Simulation summary

- BN, sheet, -1% biaxial strain in its plane: PBE E_vac − E_VBM 5.78 eV